{"formula": "rupture of the Si–N linkage of Si(NH₂)F₂–N(SiH₃)₂ (a molecular model of silicon nitride) by H₃PO₄ and H₃O⁺ acting together in water", "case": "associative reaction path, 1 M etchant as a preformed complex, 3 added explicit waters", "xc": "ωB97M-V/SMD//B3LYP-D4", "remark": "this method missed its lab check; the change with temperature is unreliable; probably overstates the barrier, as another protonated group would leave first; ωB97M-V's Si-N barriers are far below those from measured etch rates", "maximum Gibbs energy rise from the reactants or any minimum to a later transition state at 80 °C [kJ/mol]": 32.3, "per-bond log10 TST rate (rate in s⁻¹) for 1 M preassociated etchant at T = 80 °C": 8.1, "maximum Gibbs energy rise from the reactants or any minimum to a later transition state at 160 °C [kJ/mol]": 38.4, "per-bond log10 TST rate (rate in s⁻¹) for 1 M preassociated etchant at T = 160 °C": 8.3}
{"formula": "aqueous-phase reaction of H2O with Si(SiH₃)F₂-SiH₃ (Si cluster model) that breaks the Si-Si bond", "case": "associative pathway in pure water, 2 extra explicit H2O", "xc": "ωB97M-V/SMD//B3LYP-D4", "remark": "this method missed its lab check; the change with temperature is unreliable", "maximum Gibbs energy rise from the reactants or any minimum to a later transition state at 80 °C [kJ/mol]": 102.1, "log10 k (Eyring, per bond, k in s⁻¹, 80 °C, pure water)": -2.2, "maximum Gibbs energy rise from the reactants or any minimum to a later transition state at 160 °C [kJ/mol]": 116.1, "log10 k (Eyring, per bond, k in s⁻¹, 160 °C, pure water)": -1.1}
{"formula": "cleavage of the Ta–O bond by aqueous HF₂⁻ in the TaO(OH)₂-OTaO(OH)₂ cluster model of Ta₂O₅", "case": "with 2 extra explicit water molecules and 1 M etchant, route where the new group first attaches to the metal", "xc": "ωB97M-V/SMD//B3LYP-D4", "remark": "this method missed its lab check; the change with temperature is unreliable; the metal has fewer neighbors than in many solids, so may react far more easily than its film; the metal may hold too few waters; ωB97M-V's barriers on metals are below measured ones; forms with a further bridge, which can be much lower, were left out", "maximum Gibbs energy rise from the reactants or any minimum to a later transition state at 80 °C [kJ/mol]": 70.5, "log10(k_Eyring/s⁻¹) per bond at 80 °C with 1 mol/L etchant": 2.4}
{"formula": "aqueous-phase acid hydrolysis by H₃O⁺ of the Si–O linkage in aluminum silicate modeled as the cluster Si(OH)₃-OAl(OH)₂(H₂O)", "case": "3 additional explicit water molecules, 1 M etchant, associative mechanism", "xc": "ωB97M-V/SMD//B3LYP-D4", "remark": "this method missed its lab check; the change with temperature is unreliable; the metal has fewer neighbors than in many solids, so may react far more easily than its film; the metal may hold too few waters; forms with a further bridge, which can be much lower, were left out", "maximum Gibbs energy rise from the reactants or any minimum to a later transition state at 80 °C [kJ/mol]": 73.6, "log10(k_Eyring/s⁻¹) per bond at 80 °C with 1 mol/L etchant": 2.0, "maximum Gibbs energy rise from the reactants or any minimum to a later transition state at 160 °C [kJ/mol]": 76.8, "log10(k_Eyring/s⁻¹) per bond at 160 °C with 1 mol/L etchant": 3.7}
{"formula": "aqueous-phase attack of the H₂PO₄⁻ ion that cleaves the Si–N bond of Si(OH)₃-NHSi(OH)₃ (a cluster representing silicon nitride)", "case": "3 additional explicit water molecules, 1 M etchant, associative mechanism", "xc": "ωB97M-V/SMD//B3LYP-D4", "remark": "this method missed its lab check; the change with temperature is unreliable; ωB97M-V's Si-N barriers are far below those from measured etch rates", "maximum Gibbs energy rise from the reactants or any minimum to a later transition state at 80 °C [kJ/mol]": 61.3, "log10(k_Eyring/s⁻¹) per bond at 80 °C with 1 mol/L etchant": 3.8, "maximum Gibbs energy rise from the reactants or any minimum to a later transition state at 160 °C [kJ/mol]": 80.3, "log10(k_Eyring/s⁻¹) per bond at 160 °C with 1 mol/L etchant": 3.3}
{"formula": "the aqueous cleavage of the Al-N bond of Al(OH)2(H2O)-NH2 (a cluster model of AlN) by water", "case": "3 further explicit waters, in pure water, hydrolysis", "xc": "ωB97M-V/SMD//B3LYP-D4", "remark": "this method missed its lab check; the change with temperature is unreliable; the metal has fewer neighbors than in many solids, so may react far more easily than its film; the metal may hold too few waters; ωB97M-V's barriers on metals are below measured ones", "maximum Gibbs energy rise from the reactants or any minimum to a later transition state at 80 °C [kJ/mol]": 42.8, "log10 k (Eyring, per bond, k in s⁻¹, 80 °C, pure water)": 6.5, "maximum Gibbs energy rise from the reactants or any minimum to a later transition state at 160 °C [kJ/mol]": 55.4, "log10 k (Eyring, per bond, k in s⁻¹, 160 °C, pure water)": 6.3}
{"formula": "aqueous-phase attack of the H₂PO₄⁻ ion that cleaves the Si–N bond of Si(NH₂)₂F-NHSiH₃ (a cluster representing silicon nitride)", "case": "3 additional explicit water molecules, 1 M etchant, associative mechanism", "xc": "ωB97M-V/SMD//B3LYP-D4", "remark": "this method missed its lab check; the change with temperature is unreliable; probably overstates the barrier, as another protonated group would leave first; rough, as its top isn't a saddle; B3LYP-D4 and ωB97M-V disagree, so the saddle may be misplaced; ωB97M-V's Si-N barriers are far below those from measured etch rates", "effective activation Gibbs energy at 80 °C (maximum rise above the lowest preceding minimum, reactants and off-path minima included) [kJ/mol]": 64.6, "log10(k_Eyring/s⁻¹) per bond at 80 °C with 1 mol/L etchant": 3.3, "effective activation Gibbs energy at 160 °C (maximum rise above the lowest preceding minimum, reactants and off-path minima included) [kJ/mol]": 63.6, "log10(k_Eyring/s⁻¹) per bond at 160 °C with 1 mol/L etchant": 5.3}
{"formula": "neutral aqueous hydrolysis of Si(OH)₃-F at the Si–F bond", "case": "in water alone, 1 additional explicit solvent water, associative mechanism", "xc": "ωB97M-V/SMD//B3LYP-D4", "remark": "this method missed its lab check; the change with temperature is unreliable", "maximum Gibbs energy rise from the reactants or any minimum to a later transition state at 80 °C [kJ/mol]": 104.5, "log10 k (Eyring, per bond, k in s⁻¹, 80 °C, pure water)": -2.6, "maximum Gibbs energy rise from the reactants or any minimum to a later transition state at 160 °C [kJ/mol]": 117.8, "log10 k (Eyring, per bond, k in s⁻¹, 160 °C, pure water)": -1.3}
{"formula": "H₂F₃⁻-induced rupture of the Si–O linkage of Si(OH)₂F-OH in aqueous medium", "case": "3 additional explicit water molecules, 1 M etchant, associative mechanism", "xc": "ωB97M-V/SMD//B3LYP-D4", "remark": "this method missed its lab check; the change with temperature is unreliable", "maximum Gibbs energy rise from the reactants or any minimum to a later transition state at 80 °C [kJ/mol]": 39.9, "log10(k_Eyring/s⁻¹) per bond at 80 °C with 1 mol/L etchant": 7.0}
{"formula": "F⁻/NH₄⁺-driven aqueous cleavage of the Si-N bond in the SiO_xN_y model cluster Si(OSiH₃)₃-NHSiH₃", "case": "associative reaction path, 1 M etchant as a preformed complex, 3 added explicit waters", "xc": "ωB97M-V/SMD//B3LYP-D4", "remark": "this method missed its lab check; the change with temperature is unreliable; ωB97M-V's Si-N barriers are far below those from measured etch rates", "maximum Gibbs energy rise from the reactants or any minimum to a later transition state at 80 °C [kJ/mol]": 62.8, "per-bond log10 TST rate (rate in s⁻¹) for 1 M preassociated etchant at T = 80 °C": 3.6}
{"formula": "the aqueous cleavage of the Si-Br bond of Si(SiH3)3-Br (a cluster model of silicon after a halogen's etch) by HF2⁻", "case": "4 further explicit waters, etchant at 1 mol/L, associative path", "xc": "ωB97M-V/SMD//B3LYP-D4", "remark": "this method missed its lab check; the change with temperature is unreliable; rough, as its top isn't a saddle", "maximum Gibbs energy rise from the reactants or any minimum to a later transition state at 80 °C [kJ/mol]": 25.0, "log10(k_Eyring/s⁻¹) per bond at 80 °C with 1 mol/L etchant": 9.2}
{"formula": "aqueous cleavage of the Ge-Ge bond of GeH2-Ge on an edge of a ten-atom cage cut from germanium and capped with H, as on a (100) face (a cluster model of germanium) by OH⁻", "case": "3 extra explicit H2O, [etchant] = 1 M, direct route, no adduct", "xc": "ωB97M-V/SMD//B3LYP-D4", "remark": "this method missed its lab check; the change with temperature is unreliable; ωB97M-V's barriers for Ge and SiGe are far above those from measured etch rates", "maximum Gibbs energy rise from the reactants or any minimum to a later transition state at 80 °C [kJ/mol]": 127.1, "log10(k_Eyring/s⁻¹) per bond at 80 °C with 1 mol/L etchant": -5.9}
{"formula": "attack of aqueous F⁻ that breaks the Si–Si bond of the SiGe cluster model Si(OH)₃-Si(GeH₃)₃", "case": "3 additional explicit water molecules, 1 M etchant, associative mechanism", "xc": "ωB97M-V/SMD//B3LYP-D4", "remark": "this method missed its lab check; the change with temperature is unreliable", "maximum Gibbs energy rise from the reactants or any minimum to a later transition state at 80 °C [kJ/mol]": 53.1, "log10(k_Eyring/s⁻¹) per bond at 80 °C with 1 mol/L etchant": 5.0}
{"formula": "aqueous cleavage of the Si-C bond of Si(OH)F2-CH2SiH3 (a cluster model of SiC or SiCO) by water (helped by ethylenediamine)", "case": "3 additional explicit water molecules, 1 M etchant, associative mechanism", "xc": "ωB97M-V/SMD//B3LYP-D4", "remark": "this method missed its lab check; the change with temperature is unreliable", "maximum Gibbs energy rise from the reactants or any minimum to a later transition state at 80 °C [kJ/mol]": 131.2, "log10(k_Eyring/s⁻¹) per bond at 80 °C with 1 mol/L etchant": -6.5}
{"formula": "Al–P bond cleavage in AlCl₂(H₂O)-PH₂ (a cluster model of AlP) by HCl in aqueous solution", "case": "3 extra explicit H2O, [preassociated etchant] = 1 M, via initial coordination of the entering group to the metal", "xc": "ωB97M-V/SMD//B3LYP-D4", "remark": "this method missed its lab check; the change with temperature is unreliable; the metal has fewer neighbors than in many solids, so may react far more easily than its film; the metal may hold too few waters; ωB97M-V's barriers on metals are below measured ones", "maximum Gibbs energy rise from the reactants or any minimum to a later transition state at 80 °C [kJ/mol]": 53.6, "per-bond log10 TST rate (rate in s⁻¹) for 1 M preassociated etchant at T = 80 °C": 4.9}
{"formula": "the aqueous cleavage of the Si-N bond of SiF2-NH in the ring SiF2NH(SiH2NH) (a cluster model of silicon nitride) by acid hydrolysis with H3O⁺", "case": "3 further explicit waters, etchant at 1 mol/L, direct path with no adduct", "xc": "ωB97M-V/SMD//B3LYP-D4", "remark": "this method missed its lab check; the change with temperature is unreliable; rough, as its top isn't a saddle; ωB97M-V's Si-N barriers are far below those from measured etch rates", "maximum Gibbs energy rise from the reactants or any minimum to a later transition state at 80 °C [kJ/mol]": 49.5, "log10(k_Eyring/s⁻¹) per bond at 80 °C with 1 mol/L etchant": 5.5, "maximum Gibbs energy rise from the reactants or any minimum to a later transition state at 160 °C [kJ/mol]": 62.7, "log10(k_Eyring/s⁻¹) per bond at 160 °C with 1 mol/L etchant": 5.4}
{"formula": "the aqueous cleavage of the Si-O bond of SiF3-OH by H3PO4 with H3O⁺", "case": "3 further explicit waters, etchant at 1 mol/L, its parts already together, associative path", "xc": "ωB97M-V/SMD//B3LYP-D4", "remark": "this method missed its lab check; the change with temperature is unreliable", "maximum Gibbs energy rise from the reactants or any minimum to a later transition state at 80 °C [kJ/mol]": 70.0, "per-bond log10 TST rate (rate in s⁻¹) for 1 M preassociated etchant at T = 80 °C": 2.5, "maximum Gibbs energy rise from the reactants or any minimum to a later transition state at 160 °C [kJ/mol]": 87.1, "per-bond log10 TST rate (rate in s⁻¹) for 1 M preassociated etchant at T = 160 °C": 2.5}
{"formula": "cleavage of the Cd–Se bond by aqueous OH⁻ in the Cd(OH)(H₂O)₂-SeH cluster model of CdSe", "case": "3 additional explicit water molecules, 1 M etchant, hydrolysis", "xc": "ωB97M-V/SMD//B3LYP-D4", "remark": "this method missed its lab check; the change with temperature is unreliable; the metal has fewer neighbors than in many solids, so may react far more easily than its film; the metal may hold too few waters; ωB97M-V's barriers on metals are below measured ones", "maximum Gibbs energy rise from the reactants or any minimum to a later transition state at 80 °C [kJ/mol]": 57.5, "log10(k_Eyring/s⁻¹) per bond at 80 °C with 1 mol/L etchant": 4.4}
{"formula": "InCl₂(H₂O)–PH₂ + H₃O⁺(aq) (In–P acid hydrolysis, InP cluster model)", "case": "3 additional explicit water molecules, 1 M etchant, hydrolysis", "xc": "ωB97M-V/SMD//B3LYP-D4", "remark": "this method missed its lab check; the change with temperature is unreliable; the metal has fewer neighbors than in many solids, so may react far more easily than its film; the metal may hold too few waters; ωB97M-V's barriers on metals are below measured ones", "maximum Gibbs energy rise from the reactants or any minimum to a later transition state at 80 °C [kJ/mol]": 78.0, "log10(k_Eyring/s⁻¹) per bond at 80 °C with 1 mol/L etchant": 1.3, "maximum Gibbs energy rise from the reactants or any minimum to a later transition state at 160 °C [kJ/mol]": 93.7, "log10(k_Eyring/s⁻¹) per bond at 160 °C with 1 mol/L etchant": 1.7}
{"formula": "Si-Si cleavage reaction between F⁻(aq) and the SiH(SiH₃)₂-SiH₃ cluster model of silicon", "case": "6 extra explicit H2O, [etchant] = 1 M, direct route, no adduct", "xc": "ωB97M-V/SMD//B3LYP-D4", "remark": "this method missed its lab check; the change with temperature is unreliable", "maximum Gibbs energy rise from the reactants or any minimum to a later transition state at 80 °C [kJ/mol]": 123.9, "log10(k_Eyring/s⁻¹) per bond at 80 °C with 1 mol/L etchant": -5.5}
{"formula": "aqueous cleavage of the Ge-O bond of Ge(GeH3)2(OH)-OGeH3 (a cluster model of germanium's native oxide) by water", "case": "pure water, 3 explicit water molecules added, direct reaction, no adduct formed", "xc": "ωB97M-V/SMD//B3LYP-D4", "remark": "this method missed its lab check; the change with temperature is unreliable", "maximum Gibbs energy rise from the reactants or any minimum to a later transition state at 80 °C [kJ/mol]": 105.3, "log10 k (Eyring, per bond, k in s⁻¹, 80 °C, pure water)": -2.7, "maximum Gibbs energy rise from the reactants or any minimum to a later transition state at 160 °C [kJ/mol]": 120.9, "log10 k (Eyring, per bond, k in s⁻¹, 160 °C, pure water)": -1.6}
{"formula": "aqueous cleavage of the Si-O bond of SiF-O at a corner of the cube Si8O12, whose other corners bear H (a cluster model of SiO2) by acid hydrolysis with H3O⁺", "case": "3 additional explicit water molecules, 1 M etchant, associative mechanism", "xc": "ωB97M-V/SMD//B3LYP-D4", "remark": "this method missed its lab check; the change with temperature is unreliable; probably too high, as the hydronium must stay beside the bond", "maximum Gibbs energy rise from the reactants or any minimum to a later transition state at 80 °C [kJ/mol]": 119.1, "log10(k_Eyring/s⁻¹) per bond at 80 °C with 1 mol/L etchant": -4.7, "maximum Gibbs energy rise from the reactants or any minimum to a later transition state at 160 °C [kJ/mol]": 136.3, "log10(k_Eyring/s⁻¹) per bond at 160 °C with 1 mol/L etchant": -3.5}
{"formula": "the aqueous cleavage of the B-N bond of B(NH2)2-NHB(NH2)2 (a cluster model of boron nitride) by HF", "case": "3 further explicit waters, etchant at 1 mol/L, associative path", "xc": "ωB97M-V/SMD//B3LYP-D4", "remark": "this method missed its lab check; the change with temperature is unreliable; probably overstates the barrier, as another protonated group would leave first", "maximum Gibbs energy rise from the reactants or any minimum to a later transition state at 80 °C [kJ/mol]": 45.6, "log10(k_Eyring/s⁻¹) per bond at 80 °C with 1 mol/L etchant": 6.1}
{"formula": "the aqueous cleavage of the Si-O bond of Si(GeH3)3-OH (a cluster model of SiGe) by water", "case": "3 further explicit waters, in pure water, associative path", "xc": "ωB97M-V/SMD//B3LYP-D4", "remark": "this method missed its lab check; the change with temperature is unreliable", "maximum Gibbs energy rise from the reactants or any minimum to a later transition state at 80 °C [kJ/mol]": 93.5, "log10 k (Eyring, per bond, k in s⁻¹, 80 °C, pure water)": -1.0, "maximum Gibbs energy rise from the reactants or any minimum to a later transition state at 160 °C [kJ/mol]": 107.8, "log10 k (Eyring, per bond, k in s⁻¹, 160 °C, pure water)": 0.0}